Calculated properties

O interstitial defect in the vicinity of the orthorhombic Hf0.5Zr0.5O2(100)/a-SiO2 interface, 1.6 Å into the orthorhombic Hf0.5Zr0.5O2 from interface 2, bonded to 2 Hf + 1 O + 1 Zr at charge +2, bonded to 1 Hf + 2 Zr at charge -2 / HSE06 (remark: one site in one model; a metastable level; includes a wider rearrangement of the stack; the defect moves or rebonds away from this site; this method missed its lab check) / thermodynamic transition level (0/-1) with respect to the valence band maximum of orthorhombic Hf0.5Zr0.5O2: 2.86 eV / (0/-1) CTL below the CBM of orthorhombic Hf0.5Zr0.5O2: 2.70 eV / trap energy ET − EV for the 0/-1 transition, with respect to the a-SiO2 valence band: 3.29 eV / CTL (0/-1) depth below the a-SiO2 CBM: 4.18 eV / thermodynamic transition level (-1/-2) with respect to the valence band maximum of orthorhombic Hf0.5Zr0.5O2: 1.42 eV / (-1/-2) CTL below the CBM of orthorhombic Hf0.5Zr0.5O2: 4.15 eV
rutile GeO2 in P42/mnm, Cu on Ge's site, net spin 3 μB at charge 0 and 2 μB at charge -1 / HSE06 (remark: from an extrapolated curve; such barriers missed their lab check, and real ones can be far lower) / non-radiative electron-capture barrier by Marcus theory, starting from charge state 0: 1.39 eV / classical activation energy for hole capture at charge -1, from the CC diagram: 0.10 eV / ΔEb for h⁺ capture (Marcus), initial charge state -1: 0.11 eV
Mn_3 cluster adsorbed on Rh(111), most stable structure located, not reacted with the substrate / r2SCAN+rVV10 (remark: this method missed its lab check; the slab's magnetism may be an artefact) / Eb = [n E_adatom/slab − E_cluster/slab − (n − 1) E_slab]/n: 0.10 eV / reaction energy for cluster(N) → cluster(N−1) + isolated adatom, all adsorbed: 0.29 eV / cluster binding energy per atom with respect to atoms in vacuum (> 0 if bound): 3.82 eV
gaseous HfI4, name: hafnium tetraiodide / binary-encounter-Bethe (BEB) theory on G0W0 levels//ωB97X-D3(BJ) (remark: not checked against measurements) / total ionization cross section at an incident electron energy of 70 eV: 25.6 Å² / total ionization cross section at an incident electron energy of 100 eV: 23.4 Å² / total ionization cross section at an incident electron energy of 200 eV: 16.9 Å² / total ionization cross section at an incident electron energy of 500 eV: 9.26 Å² / total ionization cross section at an incident electron energy of 1000 eV: 5.46 Å²
H at an interstitial site in low-density amorphous InGaZnO4, ρ = 5.53 g cm⁻³, EF at CBM, ½H2 as reference state, 168-atom structure no. 1 / HSE06 (relaxed in HSE06) (remark: a learned potential made the glass; the activation energy is too high, to judge by measurements) / ΔEf(min) + ΔEm(long-range) for charge state +1: 0.36 eV
TiCpCl3 adsorbed on Al-terminated Al3Ti(110) precovered with 2.9 CH3CH(CH2)CH3 per nm², A = 1.4 nm² / optB88-vdW//rev-vdW-DF2 (remark: the same calculation in rev-vdW-DF2 missed its lab check on clean surfaces; the program warned about an electronic state; the search may have missed a lower arrangement of the layer) / energy of adsorption (negative = exothermic): -1.16 eV / weakening of adsorption relative to the clean surface (positive if weaker): -0.09 eV
amorphous phase of In-Ga-Zn-O with 3:1:1 cation stoichiometry, O atom (bonded to 2 In and 2 Zn; 2.74 Å from the defect) at an O vacancy with one H 3.4 Å away (charge -1; as H on metal; the missing O was bonded to 2 In, 1 Ga and 1 Zn; the metals nearest to the vacant site are In at 1.9 Å, In at 1.9 Å, In at 2.5 Å, Zn at 2.5 Å and Ga at 3.3 Å) / r²SCAN (remark: not checked against measurements; a learned potential made the glass; metals trap two of the electrons, and in HSE06 such forms are almost never as stable as charge +1; without the cell's charged background, about 0.2 eV higher per unit of positive charge; with the core hole its sign may differ) / initial-state contribution to the O 1s binding energy shift from the average over O atoms in the defect-free film: 0.18 eV / defect-induced initial-state shift in the O 1s binding energy of the same atom: 0.11 eV
amorphous In-Ga-O with In:Ga = 1:2, O atom (bonded to 1 In and 2 Ga at 1.84 to 2.13 Å), sample 5, generated by quenching, no defect introduced / r²SCAN (remark: such values missed their lab check; a learned potential made the glass) / C_Q (e²qQ/h) of ¹⁷O: 5.42 MHz / electric field gradient asymmetry parameter: 0.13
β-Si3N4, complex formed by a hafnium substitutional on silicon and a germanium substitutional on silicon, in the q = -2 charge state / r²SCAN (remark: such values missed their lab check) / initial-state N 1s BE shift vs. pristine bulk (one atom, 1.2 Å from defect center): -2.31 eV / initial-state N 1s BE shift vs. pristine bulk (one atom, 1.9 Å from defect center): -0.84 eV / initial-state N 1s ΔBE referenced to the defect-free host (1 atom, distance to defect center 2.4 Å, algebraic minimum over 2 nonequivalent sites at that distance): -1.88 eV / N 1s BE shift vs. defect-free bulk in the initial-state approximation (single atom 2.4 Å from the defect centre, higher-valued of 2 environments at this distance): -1.77 eV / initial-state Si 2p BE shift vs. pristine bulk (one atom, 2.7 Å from defect center): -1.40 eV / initial-state N 1s BE shift vs. pristine bulk (one atom, 2.9 Å from defect center): -1.71 eV
monoclinic ZrO2 in P21/c, Cl on O's site next to Ta on Zr's site, charge -1, spin 1/2, on the O site with 3 Zr at a mean 2.09 Å, about C1 symmetry, nucleus: O with 3 Zr at 2.12 to 2.18 Å and 1 Ta at 2.19 Å, 2.19 Å from the atom with the most spin / PBEsol on HSE06 geometries (remark: this charge is never the stable one) / isotropic hyperfine parameter a for ¹⁷O: -1.08 MHz / anisotropic part b of the ¹⁷O hyperfine interaction (A∥ = a_iso + 2b): -5.47 MHz / nuclear quadrupole coupling constant of ¹⁷O: -0.93 MHz / N↑ − N↓ in the atom's Voronoi cell: 0.053 electrons
α-cristobalite SiO2(101) at a hydroxyl coverage of 4.9 nm⁻² (one OH per silanol Si), reaction O-WF5* + HCOOH → O-WF4(O2CH)* + HF (co-reactant's ligand exchange; following O-H* + WF6 → O-WF5* + HF; the grafted W is bonded to one O of the surface), simulation cell of area 1.63 nm² / transition-state theory on r2SCAN+rVV10 (remark: this method missed its lab check on barriers; a higher saddle may lie on the way; the products lie above the transition state) / log10(k/s⁻¹) from the adsorbed state at 300 °C: 2.9 / log10(k/s⁻¹) from the adsorbed state at 400 °C: 4.2
supported Nb_6 cluster on a single layer of WS2, most stable structure located, not reacted with the substrate / rev-vdW-DF2 (remark: the same calculation in r2SCAN+rVV10 missed its lab check) / formation energy per atom with respect to bulk metal: 2.21 eV / dissociation energy into adsorbed 4-atom and 2-atom clusters: 4.46 eV / dissociation energy into adsorbed 3-atom and 3-atom clusters: 4.16 eV
2H-MoTe2 (P63/mmc) with As on 1.56% of the Te sites (4.1×10²⁰ cm⁻³), bulk layered crystal, periodic array of neutral dopants, at the undoped r2SCAN+rVV10 lattice, no spin-orbit coupling / r2SCAN on r2SCAN+rVV10 geometries (remark: not checked against measurements) / As contribution to the conduction band minimum: 0.2 % / conduction band edge spin splitting (minority minus majority): 0.004 eV
Ta4N5 (tantalum nitride) in I4/m, germanium interstitial / PBEsol on r2SCAN geometries (remark: not checked against measurements) / Ge defect formation energy (reference: elemental bulk Ge): 4.30 eV
non-crystalline Ga2O3, Ga atom (bonded to 4 O; 3.52 Å from the defect) at an O vacancy with one H 2.9 Å away (charge -1; as H on metal; the missing O was bonded to 3 Ga; the metals nearest to the vacant site are Ga at 1.3 Å, Ga at 1.6 Å, Ga at 2.6 Å, Ga at 3.5 Å and Ga at 3.5 Å) / LAK on r2SCAN geometries (remark: such values missed their lab check; a learned potential made the glass; metals trap two of the electrons) / ⁷¹Ga QCC (C_Q): -21.2 MHz
orthorhombic (Pca2_1) Hf0.5Zr0.5O2(001) ferroelectric capacitor with N-terminated TiN(111) electrodes at zero bias, thickness: 8 cation planes, alloy: ordered, electrodes: TiN (B1) strained to the film, model: abrupt single-domain, P reference: cubic fluorite / TASK on r2SCAN+rVV10 geometries (remark: not checked against measurements; an electrode reconstructed) / E⊥ in the film (normal to the film plane, negative if opposing P): 9.2 MV/cm